Simulation summary

Within LAK + Boltzmann transport, fcc Cu(100) with one adsorbed O atom per cell (102 Å² surface cell) (remark: the same calculation in r2SCAN missed its lab check) is found to have a diffuseness 1 - p of electron scattering (share of drift momentum lost, 0 if specular) of 0.379, an added resistivity times thickness per surface of a thick film of 4.33 μΩ cm nm, a diffuse-scattering cross-section per defect of 38.1 Å² and a rise in resistivity times thickness over the clean surface's, scaled to one defect per nm² of 4.34 μΩ cm nm.
Within HISS, an As dangling bond (backed by three Ga) near the interface of HfO2 on GaAs(110) (1.2 Å into the GaAs from interface 2, the lower (110) face of GaAs against HfO2, total charge +1, reaction: As-H + H in a bond of the channel → bare As + H2) (remark: one path at one site in one model; the bonds that change differ from those named; the H2 is bound to the site; a doubtful saddle; no saddle lies above both ends; a lower spin state wasn't relaxed; not checked against measurements) is found to have an energy of the transition state relative to the neutral dangling bond alone, H2 in the gas and a hole at the valence edge of GaAs of 0.70 eV.
The reaction AsH3(g) → AsH2* + H* (dissociative adsorption) at the two atoms of one dimer (bare Si and bare Si) on clean silicon (001) 2×1 surface under an equibiaxial in-plane strain of +3.0% (2.51 nm² surface cell) was studied in HSE06-D3(BJ)//r2SCAN+rVV10 (remark: r2SCAN+rVV10 missed its lab check on barriers), where its activation barrier (from the adsorbed state) equals 0.57 eV, its transition-state energy (relative to the separated reactants) equals -0.58 eV and its reverse barrier equals 2.06 eV.
Within r²SCAN, the (100) surface of ZrN [Fm-3m] (16.1 Å slab, relaxed in the 1×1 cell, cut between atomic planes 2.29 Å apart, with Zr and N outermost on both sides, for the Zr atom 0.17 Å below the outermost atom) is found to have an outward displacement from the bulk site of -0.12 Å, a lateral displacement from the bulk site of 0.00 Å, a Bader charge of 2.00 e and a shortest Zr-N distance of 2.152 Å.
the Ge + Zr system (two neutral atoms in free space) (head-on approach along the lowest potential curve found, at the stated c.m. energy) was studied in scalar-relativistic MP2 (remark: not checked against measurements), where its distance of closest approach (at 3000 eV) equals 0.4355 Å.
Within DD-r2SCAN, P_O in corundum (Al2O3) (total magnetic moment 0 μB for q = +7 and 1 μB for q = +6) (remark: it has rearranged away from the named sites; one charge is never the lowest (negative U); the same atoms are lower as another defect; an unsure charge correction; such barriers missed their lab check, and real ones can be far lower) is found to have a Marcus capture barrier (electron capture at charge +7) of 2.02 eV, a classical capture barrier from the configuration-coordinate curves (hole capture at charge +6) of 0.81 eV and a Marcus capture barrier (hole capture at charge +6) of 0.94 eV.
Within HSE06 on r2SCAN geometries, B dopant on the Ge lattice site at the Shockley partial with 90° between its line and Burgers vector in Ge [Fd-3m, #227] (Burgers vector 1/6⟨112⟩, line along ⟨110⟩, glide plane (111), core structure: glide set, with the double-period reconstruction, one defect per 16.1 Å of line) (remark: the same calculation in r2SCAN missed its lab check in Si; an electronic state is unsure) is found to have a binding energy to the dislocation (positive if they attract, Fermi level 0.04 eV above the valence band) of 0.38 eV and a binding energy to the dislocation (positive if they attract, Fermi level 0.61 eV above the valence band) of 0.38 eV.
Within r²SCAN, interstitial C in cubic Sc2O3 [Ia-3] is found to have a distance from the C atom to its nearest neighbour, O (charge +4) of 1.28 Å and a distance from the C atom to its nearest neighbour, O (charge +1) of 1.39 Å.